Within transition-state theory on ωB97M-V//r2SCAN+rVV10, the reaction O-[C3H9Si]* + Hf(MeCp)2Me2 → O-Hf(MeCp)2Me* + [C3H9Si]Me (Hf(MeCp)2Me2 = dimethylbis(methylcyclopentadienyl)hafnium) at a full inhibitor layer of (dimethylamino)trimethylsilane (bound by SiMe3(NMe2) + H* → SiC3H9* + C2H7N; 2.5 per nm²), less one molecule per cell, on amorphous HfO2 with 6.7 OH per nm² (1.19 nm² cell, gas at 10 Pa) (remark: not checked against measurements; a higher saddle may lie on the way; an unconfirmed saddle; one patch of a glass that a learned potential made; with estimated vibrations) is found to have a log10 k_fwd (k_fwd in s⁻¹, adsorbed reactant) at 250 °C of -20.8. Within transition-state theory on rev-vdW-DF2//r2SCAN+rVV10, the reaction SiH(NMe2)3 → SiH(NMe2)2* + NMe2* (SiH(NMe2)3 = tris(dimethylamino)silane) at a full inhibitor layer of butanethiol (bound by BuSH → C4H9* + S* + ½ H2; 2.7 per nm²) on clean (110) facet of W (supercell area 1.48 nm², p_gas = 10 Pa) (remark: not checked against measurements; an unconfirmed saddle; the inhibitors move aside, over an unknown barrier; with estimated vibrations) is found to have a log10 k_fwd (k_fwd in s⁻¹, adsorbed reactant) at 250 °C of -12.9. The reaction [C6H17N2Si]* + TiCl4 → Cl* + [C6H17N2Si]TiCl3* at a full inhibitor layer of bis(dimethylamino)dimethylsilane (bound by SiMe2(NMe2)2 → SiC6H17N2* + ½ H2; 1.9 per nm²) on clean (0001) facet of Ru (supercell area 1.57 nm², p_gas = 10 Pa) was studied in transition-state theory on rev-vdW-DF2//r2SCAN+rVV10 (remark: not checked against measurements; from a constrained structure, not a true saddle; the adsorbed precursor is ionized, so this holds only at about one per cell; with estimated vibrations), where its log10 k_fwd (k_fwd in s⁻¹, adsorbed reactant) at 250 °C equals 7.7. Within transition-state theory on rev-vdW-DF2//r2SCAN+rVV10, the reaction Mo(MeCp)(CO)2(NO) → Mo(MeCp)(CO)(NO)* + CO (Mo(MeCp)(CO)2(NO) = dicarbonyl(methylcyclopentadienyl)(nitrosyl)molybdenum) at a full inhibitor layer of acetylacetone (enol) (bound by Hacac + NH2* → C5H7O2* + NH3; 3.4 per nm²), less one molecule per cell, on a-Si₃N₄ with 4.3 NH₂/nm² and 4.3 NH/nm² (supercell area 1.16 nm², p_gas = 10 Pa) (remark: not checked against measurements; an unconfirmed saddle; its edge-sharing tetrahedra may be unusually reactive; one patch of a glass that a learned potential made; the slab has a lower form; with estimated vibrations) is found to have a log10 k_fwd (k_fwd in s⁻¹, adsorbed reactant) at 250 °C of -11.9.